r2SCAN+rVV10 gives O on B's site beside O on N's site in free-standing monolayer h-BN (remark: the same atoms are lower as another defect; depends on the cell's size; not checked against measurements) a formation energy when neutral (from O2 gas, α-B and N2 gas) of 3.27 eV.
rev-vdW-DF2 predicts that OH on S's site in free-standing monolayer MoSSe (Janus 2H) (remark: a carrier spreads over the cell; not checked against measurements) has a formation energy when neutral (from O2 gas, H2 gas and α-S) of -0.27 eV.